{"formula": "cubic HfRhCuSn", "sg": "F-43m", "xc": "GGA-PBEsol", "remark": "without LO-TO splitting", "highest Γ-point phonon frequency [cm^-1]": 166}